tetragonal Sc-V-Au compound ScVAu4 in P4/mmm was studied in r2SCAN+rVV10, where its average DOS within approximately ±0.4 eV of the Fermi level equals 0.457 states/eV per atom, its spin polarization near E_F equals 30.49 % and its largest local magnetic moment (spin contribution) equals 2.109 μ_B.

orthorhombic rubidium zinc gold telluride (RbZnAuTe2) in Cmme was studied in BLYP+D3(BJ), where its average electron effective mass equals 0.40 m0.

Within PBEsol, PbCdSnS3 in P3m1 is found to have a hole effective mass m_h* harmonically averaged over directions of 0.412 m0, a G_H of 26.56 GPa, a polycrystalline Young's modulus (Hill) of 70.45 GPa, an elastic constant C11 of 101.7 GPa and an elastic constant C12 of 51.29 GPa.

Within AM05, a neutral vacant Te site (site 2 of 2) in rhombohedral strontium telluride (Sr4Te3) in R-3m (Sr-rich environment, 28 atoms per supercell) (remark: doubtful: it includes the strain energy of another functional's geometry) is found to have a defect formation enthalpy ΔH_f of 0.6 eV.